Task: estimate the HSE06 result for Pb4S3Te (space group Amm2).
Answer: calculated widest DOS gap near the Fermi level EF 0.853 eV and calculated HOMO-LUMO gap 0.853 eV